DFT results

formula & space group & method & mean distance from Ti to its 8 nearest neighbours [Å] \\
\hline
Ti2VMo9 & Immm & r2SCAN meta-GGA & 2.723 \\
TiS3 & P21/m & HSE06+D3 & 2.498 \\